{"compound": "amorphous In-Ga oxide (In:Ga = 1:2)", "system": "O atom (bonded to 2 In and 2 Ga; 2.91 Å from the defect) at an O vacancy (charge +2; the missing O was bonded to 3 Ga; nearest metals Ga at 2.2 Å, Ga at 2.6 Å, Ga at 2.6 Å, Ga at 3.1 Å and Ga at 3.2 Å)", "method": "LAK on r2SCAN geometries", "remark": "such values missed their lab check; a learned potential made the glass; includes a lasting rearrangement of the glass", "¹⁷O QCC (C_Q) [MHz]": -1.42}
{"compound": "amorphous In-Ga-Zn oxide (In:Ga:Zn = 5:1:3)", "system": "O atom (bonded to 1 In and 3 Zn at 1.90 to 2.64 Å), defect-free, quenched sample 6", "method": "r2SCAN", "remark": "such values missed their lab check; a learned potential made the glass", "¹⁷O QCC (C_Q) [MHz]": 5.45, "quadrupolar asymmetry": 0.47}
{"compound": "amorphous In-Ga-Zn oxide (In:Ga:Zn = 3:1:1)", "system": "O atom (bonded to 3 In; 2.79 Å from the defect) at an O vacancy holding one H (charge -1; as H on metal; the missing O was bonded to 2 In, 1 Ga and 1 Zn; nearest metals Zn at 2.0 Å, Ga at 2.1 Å, In at 2.3 Å, In at 2.5 Å and In at 3.2 Å)", "method": "HSE06 on r2SCAN geometries", "remark": "such values missed their lab check; a learned potential made the glass; it may ionize in a larger cell; metals trap two of the electrons, and in HSE06 such forms are almost never as stable as charge +1", "¹⁷O QCC (C_Q) [MHz]": 5.81}
{"compound": "indium zinc oxide (amorphous, 5 In per 1 Zn)", "system": "O atom (bonded to 3 In and 1 Zn at 1.99 to 2.22 Å), non-defective cell, melt-quench realization 5", "method": "HSE06 on r2SCAN geometries", "remark": "such values missed their lab check; a learned potential made the glass", "¹⁷O QCC (C_Q) [MHz]": -1.24}